YLuSi₂O₇ in C2 was studied in GGA-PBE, where its direction-averaged hole mass mh (harmonic mean) equals 2.507 m_0.
Within PBE+D3(BJ), ordered SnS₁.₆Se₀.₄ in P3̄m1 is found to have a mean atomic volume of 23.1 Å3/atom.
ordered MgS₀.₅Se₀.₂₅Te₀.₂₅ in P3m1 (-1.5% biaxial strain in the (0001) plane) was studied in PET-OMat-S (machine-learned potential), where its E_strain equals 3.037 meV atom⁻¹ and its avg. in-plane stress (+ = tension) equals -1.238 GPa.
NaAuC₂N₂ in R3̄ was studied in LAK, where its average electron effective mass equals 0.30 m_0.